First-principles data

compound & symmetry & system & theory & result \\
\hline
Fe$_{2}$PtNi & Pmm2 & under biaxial strain of -1.5% in the (010) plane, other dimensions fixed & CHGNet 0.3.0 (machine-learned potential) & E(ε) − E(0) 3.178 meV/atom; average in-plane stress (tensile positive) -3.180 GPa \\
ordered WS$_{1.25}$Se$_{0.75}$ & P3m1 & under biaxial strain of -3% in the (0001) plane, other dimensions fixed & GFN1-xTB (tight binding) & E(ε) − E(0) 24.28 meV/atom; average in-plane stress (tensile positive) -7.807 GPa \\
Ta$_{4}$C$_{5}$ & I4/m & (001) plane strained biaxially by +2% & SevenNet-l3i5 (machine-learned potential) & E(ε) − E(0) 15.07 meV/atom; average in-plane stress (tensile positive) 9.213 GPa \\
Si$_{2}$CGe & I$\bar{4}$2d & (001) plane strained biaxially by +2% & PET-MAD-S 1.6+D3(BJ) (machine-learned potential) & E(ε) − E(0) 8.152 meV/atom; average in-plane stress (tensile positive) 4.375 GPa \\
ordered CdS$_{0.125}$Se$_{0.875}$ & Pm & under +6.75% shear between [100] and [001] & GGA-PBEsol & E(ε) − E(0) 5.156 meV/atom; shear component of the stress tensor 0.875 GPa \\
Ga$_{5}$InN$_{6}$ & P3m1 & under biaxial strain of +1% in the (0001) plane, other dimensions fixed & GFN1-xTB (tight binding) & E(ε) − E(0) 1.846 meV/atom; average in-plane stress (tensile positive) 2.127 GPa \\
ZnAl$_{2}$P$_{2}$I$_{2}$ & C2 & (001) plane strained biaxially by +2% & MACE-MPA-0 (machine-learned potential) & E(ε) − E(0) 3.915 meV/atom; average in-plane stress (tensile positive) 1.051 GPa \\
LaYO$_{3}$ & Cm & (001) plane strained biaxially by +2% & PET-OMat-S (machine-learned potential) & E(ε) − E(0) 8.381 meV/atom; average in-plane stress (tensile positive) 4.222 GPa \\
21R-SiC & R3m & uniaxially strained by -0.75% along [1$\bar{1}$00] & Tersoff (force field) & E(ε) − E(0) 0.895 meV/atom; tension-positive uniaxial stress -3.797 GPa \\
SnSiO4 & C2 & +1.2% biaxial strain in the (010) plane & MACE-MPA-0+D3(BJ) (machine-learned potential) & E(ε) − E(0) 1.149 meV/atom; average in-plane stress (tensile positive) 0.876 GPa \\
ordered Sn$_{0.25}$Ge$_{0.75}$ & P$\bar{3}$m1 & (0001) plane strained biaxially by -0.8% & GGA-PBEsol & E(ε) − E(0) 1.400 meV/atom; average in-plane stress (tensile positive) -1.087 GPa \\
Y$_{2}$GeO$_{5}$ & C2/c & (100) plane strained biaxially by +2.4% & PET-OMat-S (machine-learned potential) & E(ε) − E(0) 5.754 meV/atom; average in-plane stress (tensile positive) 2.596 GPa \\
ZrSi$_{4}$GeN$_{8}$ & I$\bar{4}$ & (001) plane strained biaxially by +0.8% & r²SCAN & E(ε) − E(0) 0.976 meV/atom; average in-plane stress (tensile positive) 1.949 GPa \\
KNbO$_{3}$ & Pm$\bar{3}$m & (001) plane strained biaxially by +2.25% & GGA-PBE & E(ε) − E(0) 16.47 meV/atom; average in-plane stress (tensile positive) 8.484 GPa \\
wurtzite GaN & - & under biaxial strain of +3% in the (0001) plane, other dimensions fixed & GFN1-xTB (tight binding) & E(ε) − E(0) 16.07 meV/atom; average in-plane stress (tensile positive) 6.143 GPa \\
shandite (Ni$_{3}$Pb$_{2}$S$_{2}$) & - & (0001) plane strained biaxially by +1.5% & GGA-PBE & E(ε) − E(0) 1.925 meV/atom; average in-plane stress (tensile positive) 1.265 GPa \\
InGa3SeS3 & P3m1 & +0.8% biaxial strain in the (0001) plane & optB88-vdW & E(ε) − E(0) 0.957 meV/atom; average in-plane stress (tensile positive) 0.803 GPa \\
Mg2AsBr & R-3m & ε_biax = -0.5% in the (10-10) plane & PET-OMAD-S (machine-learned potential) & E(ε) − E(0) 0.306 meV/atom; average in-plane stress (tensile positive) -0.403 GPa \\
ordered Ba$_{0.5}$Ca$_{0.5}$TiO$_{3}$ & Fm$\bar{3}$m & (111) plane strained biaxially by -1.5% & GGA-PBEsol & E(ε) − E(0) 6.668 meV/atom; average in-plane stress (tensile positive) -5.907 GPa \\
RhAg$_{2}$Cu$_{2}$Al$_{5}$ & Cm & under +3% shear between [001] and [010] & SevenNet-l3i5 (machine-learned potential) & E(ε) − E(0) 0.873 meV/atom; shear component of the stress tensor 0.573 GPa \\
ordered PbS$_{0.9}$Se$_{0.1}$ & C2/m & uniaxially strained by +1.5% along [001] & PET-OMAD-S (machine-learned potential) & E(ε) − E(0) 0.773 meV/atom; tension-positive uniaxial stress 0.640 GPa \\
cubic Na3SbSe4 & I-43m & -2.4% biaxial strain in the (001) plane & PBE+D3(BJ) & E(ε) − E(0) 4.027 meV/atom; average in-plane stress (tensile positive) -1.050 GPa \\
SnMgSiGeN4 & Cm & -1% biaxial strain in the (001) plane & PET-OMAD-S (machine-learned potential) & E(ε) − E(0) 1.952 meV/atom; average in-plane stress (tensile positive) -2.538 GPa \\
PbSi$_{7}$C$_{8}$ & R3m & (0001) plane strained biaxially by -1% & GGA-PBEsol & E(ε) − E(0) 3.769 meV/atom; average in-plane stress (tensile positive) -5.254 GPa \\